Computed values

Within PBE, PtAu (No. 65) (superlattice with a 3 + 3 repeat) is found to have a theoretical E_gap of 0.00 eV. Measurements on Au0.5Pt0.5 (alloy) find a band gap of 0 eV (metallic, no gap).
Within WC, ScVSiGe (Pm) (1 + 1 superlattice) is found to have a mean density of states in a window of roughly ±0.4 eV centred on EF of 0.598 states/eV per atom.
NiPd (P4/nmm) (2 + 2 superlattice) was studied in MACE-MPA-0 (machine-learned potential), where its polycrystalline shear modulus in the Voigt-Reuss-Hill approximation equals 69.80 GPa, its VRH-averaged elastic modulus E equals 185.4 GPa, its isotropic Poisson ratio (VRH) equals 0.328, its polycrystalline longitudinal sound velocity equals 5.138 km s⁻¹, its polycrystalline transverse sound velocity equals 2.599 km s⁻¹ and its elastic-constant Debye temperature TD equals 366.4 K.
Within LDA, Cd2Sn2SSe2Te (No. 25) (superlattice with a 2 + 2 repeat) is found to have a ΔHf of -0.37 eV/atom.
Within HSE06, tausonite (SrTiO3) is found to have a theoretical E_gap of 3.24 eV. Experiment gives it a band gap of 3.2 eV (bulk).
TaNbMo2S8 (No. 6) (superlattice with a 1 + 1 repeat) was studied in GFN1-xTB (tight binding), where its cell volume per atom equals 16.5 Å³ per atom.
Within PET-OMat-S (machine-learned potential), BaSrW2O6 (P4/mmm) is found to have an elastic tensor component C44 of 49.09 GPa and a highest Gamma-point phonon wavenumber of the calculated cell of 583.1 1/cm.
Within PBEsol, GaAlP2 (P3m1) is found to have a harmonic mean of the directional hole effective masses of 0.321 mₑ.
An atomically thin sheet of InSbTe3 (180°-twisted bilayer with Te directly above non-interfacial Te) was studied in PBE+D3 (remark: doubtful), where its CBM depth below vacuum equals 4.32 eV.
Within rev-vdW-DF2, an atomically thin sheet of Ge2SbScSe5 (180°-twisted bilayer with Se directly above non-interfacial Se) is found to have an a-axis length of 3.967 Å, a nearest-neighbor distance averaged over all atoms of 2.760 Å, a thickness t measured between outermost atomic centres of 29.25 Å and a distance between the centres of the two layers of 16.13 Å.
Within SevenNet-0 (machine-learned potential), MnCoAs2P2 (No. 10) (superlattice with a 1 + 1 repeat) is found to have a bulk modulus of 167 GPa.
YAl2Si2 (No. 164) was studied in PBEsol, where its ΔHf equals -0.41 eV/atom.
An atomically thin sheet of Sb2Se2Te (180°-twisted bilayer, Se-on-Sb stacking) was studied in r2SCAN (remark: doubtful), where its IP equals 4.64 eV.
Within SevenNet-0 (machine-learned potential), TaNbCS (No. 44) is found to have a cell volume per atom of 14.2 Å³ per atom.
TaVNb2N4 (No. 25) (superlattice with a 2 + 2 repeat) was studied in LDA, where its ΔHf equals -1.54 eV/atom.
Within LDA, an atomically thin sheet of SnS2 (parallel-stacked bilayer, S on top of S) is found to have a theoretical E_gap of 1.30 eV.
An atomically thin sheet of ZrNBr (180°-twisted bilayer, Br-on-N stacking) was studied in PET-OMat-S+D3(BJ) (machine-learned potential), where its adhesion energy between the two layers equals 0.307 J m⁻².
Within PBE, CrMoN2 (P-3m1) (remark: doubtful) is found to have a ΔHf of -0.44 eV/atom.
Within PBE, V4Ga2PN (No. 164) (superlattice with a 1 + 1 repeat) is found to have a ΔHf of -0.53 eV/atom.
TiPtSi2 (No. 31) was studied in PET-OMAD-S (machine-learned potential), where its bulk modulus equals 154 GPa.
Na2TaNbO6 (No. 25) (superlattice with a 1 + 1 repeat) was studied in PW91, where its theoretical E_gap equals 2.25 eV.
Co3Pd (No. 44) was studied in SevenNet-l3i5 (machine-learned potential), where its ΔHf equals 0.06 eV/atom.
NiAuMgZn (No. 123) (superlattice with a 1 + 1 repeat) was studied in MACE-MPA-0 (machine-learned potential), where its bulk modulus equals 87 GPa.
CoNiCu2Al4 (No. 123) (superlattice with a 1 + 1 repeat) was studied in PET-OMat-S (machine-learned potential), where its ΔHf equals -0.43 eV/atom.